BaCa4Pt2In (C2/m), face: (1 0 -1)
functional: r2SCAN
surface energy of the most stable (10−1) termination: 0.44 J/m^2
work function of the most stable (10−1) termination: 2.02 eV